r²SCAN+rVV10 predicts that CF2 adsorption on Si(100)-2×1 with a single H on each atom of every dimer (coverage 0.85 per nm², reacted: CHF2 (with H from the surface, on Si)) (remark: not checked against measurements; other products may be lower) has a reactive adsorption energy from the gas (negative if exothermic) of -2.75 eV.

RPBE-D3//r²SCAN+rVV10 predicts that AlHMe2 adsorbed on amorphous SiO2 with 4.1 OH per nm² (coverage 0.69 per nm², reacted: split into AlC2H6 (on O) and H (on Si), 1 Al-H bond opened) (remark: the same calculation in r2SCAN+rVV10 missed its lab check; one small patch, and a learned potential made the glass; counts from the monomer, though the vapour can be largely dimers; the surface is metastable, as it has a lower form; other products may be lower) has a reactive adsorption energy from the gas (negative if exothermic) of -2.00 eV.